compound  symmetry  case  theory  result
SnPbSr₂Te₄  No. 166  -  hybrid DFT (HSE06)  calculated least direct gap 1.86 eV; calculated band gap with spin-orbit coupling 1.30 eV
Sc12Hf6Ti6C17  P-3m1  -  DFT (r2SCAN)  energy of formation -0.77 eV per atom
Ta₃IrIn₃Bi₈AsO₂₈  No. 1  -  hybrid DFT (HSE06)  calculated band gap 2.39 eV
TaNi  Cmcm  (001) surface, no spin  DFT (r2SCAN)  surface energy 2.70 J/m²